First-principles data

Ga<sub>9</sub>Ru<sub>3</sub>Ho<sub>2</sub> [Cmcm, orthorhombic] was studied in r2SCAN meta-GGA, where its E<sub>form</sub> equals -0.58 eV atom⁻¹. In<sub>4</sub>GeSb<sub>2</sub>Te [I-4, tetragonal] was studied in r2SCAN meta-GGA, where its E<sub>form</sub> equals -0.24 eV atom⁻¹. MgSi16O32 [P2/m] was studied in r2SCAN meta-GGA, where its E<sub>form</sub> equals -2.91 eV atom⁻¹. Within r2SCAN meta-GGA, hexagonal Laves phase Ru<sub>2</sub>Sc is found to have an E<sub>form</sub> of -0.40 eV atom⁻¹. Within r2SCAN meta-GGA, SnZn<sub>2</sub>Zr [P4/mmm, tetragonal] is found to have an E<sub>form</sub> of -0.35 eV atom⁻¹. In<sub>2</sub>Mg<sub>3</sub>Se<sub>6</sub> [R3, rhombohedral] was studied in r2SCAN meta-GGA, where its E<sub>form</sub> equals -1.10 eV atom⁻¹. Within r2SCAN+U, delafossite FeAgO<sub>2</sub> [R-3m, rhombohedral] is found to have an E<sub>form</sub> of -1.17 eV atom⁻¹. Li2BaAu3 [P6/mmm] was studied in r2SCAN+rVV10, where its E<sub>form</sub> equals -0.55 eV atom⁻¹. C5A3 (Al<sub>6</sub>Ca<sub>5</sub>O<sub>14</sub>) was studied in r2SCAN meta-GGA, where its E<sub>form</sub> equals -3.31 eV atom⁻¹. Within r2SCAN meta-GGA, Cu<sub>3</sub>Ce<sub>3</sub>Sb<sub>4</sub> [I-43d, cubic] is found to have an E<sub>form</sub> of -0.88 eV atom⁻¹. SnPd<sub>3</sub>Ba [Imma, orthorhombic] was studied in r2SCAN+rVV10, where its E<sub>form</sub> equals -0.61 eV atom⁻¹. Within r2SCAN+rVV10, BiSnTe3 [P-31m] is found to have an E<sub>form</sub> of -0.21 eV atom⁻¹. Within r2SCAN+rVV10, NOClF<sub>4</sub> [I4cm, tetragonal] is found to have an E<sub>form</sub> of -0.68 eV atom⁻¹. Cu<sub>16</sub>PbSi<sub>7</sub>Se<sub>16</sub>S<sub>8</sub> [Pm, monoclinic] was studied in r2SCANh, where its E<sub>form</sub> equals -0.43 eV atom⁻¹. Within r2SCAN+rVV10, Ba<sub>2</sub>O<sub>2</sub>F<sub>2</sub> [C2/m, monoclinic] is found to have an E<sub>form</sub> of -3.18 eV atom⁻¹. Y<sub>4</sub>BSe<sub>3</sub> [Cmmm, orthorhombic] was studied in r2SCAN meta-GGA, where its E<sub>form</sub> equals -1.70 eV atom⁻¹. Within r2SCAN meta-GGA, Lu16Bi15AuO48 [R3] is found to have an E<sub>form</sub> of -2.47 eV atom⁻¹. ω-Zr [P6/mmm, hexagonal] was studied in r2SCAN meta-GGA, where its E<sub>form</sub> equals 0.00 eV atom⁻¹. ScMgCsTe<sub>3</sub> [Cmcm, orthorhombic] was studied in r2SCAN+rVV10, where its E<sub>form</sub> equals -1.34 eV atom⁻¹. skutterudite Co<sub>2</sub>Ge<sub>3</sub>S<sub>3</sub> was studied in r2SCAN meta-GGA, where its E<sub>form</sub> equals -0.41 eV atom⁻¹. Ga<sub>7</sub>NiCu<sub>8</sub>O<sub>16</sub> [P1, triclinic] was studied in r2SCAN meta-GGA, where its E<sub>form</sub> equals -1.28 eV atom⁻¹. Within r2SCAN meta-GGA, Sr<sub>3</sub>OTe<sub>2</sub> [C2/c, monoclinic] is found to have an E<sub>form</sub> of -2.31 eV atom⁻¹. Within r2SCAN+rVV10, AlHf<sub>2</sub>Si<sub>2</sub> [Immm, orthorhombic] is found to have an E<sub>form</sub> of -0.69 eV atom⁻¹. Within r2SCAN meta-GGA, Ga<sub>15</sub>FeSi<sub>16</sub>O<sub>48</sub> [P31m, trigonal] is found to have an E<sub>form</sub> of -2.44 eV atom⁻¹.